formula & symmetry & method & real part ε_1 of the complex permittivity for 633 nm light & imaginary part of the relative permittivity at 633 nm \\
\hline
La2AgSi3 (lanthanum silver silicide) & #44 & r²SCAN & 1.9 & 18 \\
LaMgZn4 intermetallic & #191 & r²SCAN & -0.51 & 19 \\
Ni3Ge2S2 & #166 & r²SCAN & 1.4 & 20 \\
V4GeC2S & P-6m2 & r²SCAN & -4.8 & 16 \\
FePd3Cu2 intermetallic & #123 & r²SCAN & -12 & 24 \\
V2Ni9Zn intermetallic & #123 & r²SCAN & -11 & 44 \\
Pt6ZnGa8 intermetallic & #148 & r²SCAN & 6.7 & 15 \\
Ca4GeAs & P4/mmm & r²SCAN & 8.0 & 4.3 \\